First-principles data

## MoSi2(110) surface step SiFCH3(a) → SiCH3(a) + F(a) (tetragonal phase, Mo/Si-terminated)
rev-vdW-DF2 results
Si-F bond length in the transition state (breaking bond): 2.31 Å
magnitude of the imaginary frequency at the transition state in the rigid-slab approximation: 174 cm^-1
Q_ads^TS (Bader, net): -0.62 e
ZPE(TS) − ZPE(reactant state): -0.01 eV

## SiF2I2(ads) → SiFI2(ads) + F(ads) on Ti5Si3(0001) with mixed Si/Ti termination
rev-vdW-DF2 results
remark: the program warned about an electronic state; the barrier may be too low, as DFT didn't follow the whole path; it probably has a faster way to split
Si-F bond length in the transition state (breaking bond): 2.38 Å
magnitude of the imaginary frequency at the transition state in the rigid-slab approximation: 70 cm^-1
Q_ads^TS (Bader, net): -1.26 e
ZPE(TS) − ZPE(reactant state): -0.01 eV